Computed values

Task: estimate the TASK result for V_O + N near the interface of a-Al2O3 on bixbyite In2O3(001) (7.3 Å into the bixbyite In2O3 from interface 1) (remark: one site in one model; a metastable level in HSE06; the defect moves or rebonds away from this site; includes a wider rearrangement of the stack; an unsure charge correction; the same calculation in HSE06 missed its lab check).
Answer: EV-referenced ε(+4/+3) of bixbyite In2O3 0.49 eV